- VCrFeSi [F-43m], (110) surface, 6.0 Å film: PBEsol net magnetic moment 0.5 μB per atom
- MgMnZn6 (010) [Amm2], 4.1 Å thick: AM05 net magnetic moment 0.4 μB per atom
- AgSnMnTe3 [P21/m]: r²SCAN net magnetic moment 0.7 μB per atom
- Ir2Co3Ag (11-20) [P3m1], 5.3 Å thick: r²SCAN net magnetic moment 1.2 μB per atom
- Fe2PtNi (100) [I4/mmm], 3.6 Å thick: r²SCAN+rVV10 net magnetic moment 1.9 μB per atom
- Mg2Sc3Ni2 [Cmmm], (110) surface, 10.8 Å film: HSE06 net magnetic moment 0.1 μB per atom
- CsCl-type DyCd: rMS-RPBEl net magnetic moment 2.4 μB per atom
- MgVI4 [P2/m], two-dimensional (2D) nanosheet, number of layers: 1: HISS net magnetic moment 0.5 μB per atom
- KMnCl3 [P4/mbm]: LDA (remark: not the ground state) net magnetic moment 1.0 μB per atom
- CoNi3 [R-3m], (10-10) surface, 4.9 Å film: r²SCAN net magnetic moment 1.0 μB per atom
- CoPt2 (001) [I41/amd], 22.9 Å thick: HSE06 net magnetic moment 0.9 μB per atom
- LiAg3Ru2O6 (010) [C2/m], 4.4 Å thick: r²SCAN net magnetic moment 0.2 μB per atom
- Ti6CrMn5 [Cmmm]: r²SCAN (remark: doubtful) net magnetic moment 0.6 μB per atom
- Hf3SiN, (110) film, about 10 Å thick (on the ordered crystal's own axes), with Ti for the outermost Hf: vdW-DF2 net magnetic moment 0.0 μB per atom
- Sc2Co3Ga [P63/mmc]: HISS net magnetic moment 0.7 μB per atom
- FeRh4ZnSn2 [P4/mmm]: BEEF-vdW net magnetic moment 0.5 μB per atom
- TiVO4 (010) [P21/m], 11.0 Å thick: HSE06 net magnetic moment 0.2 μB per atom
- karelianite (V2O3): AM05 net magnetic moment 0.5 μB per atom
- Cr2GaC [R-3m]: WC net magnetic moment 0.4 μB per atom
- VSnS4 (001) [P21/c], 12.4 Å thick: PBEsol net magnetic moment 0.2 μB per atom
- K2MnI5 [I4mm]: TM net magnetic moment 0.5 μB per atom
- HoSb [Fm-3m]: PBEsol net magnetic moment 1.9 μB per atom
- Sr2FeTaO6, (010)-cut slab, ≈11-Å-thick layer: HSE06 (remark: not the ground state) net magnetic moment 0.5 μB per atom
- Mg4CuO5 (110) [I4/mmm], 4.2 Å thick: HSEsol net magnetic moment 0.1 μB per atom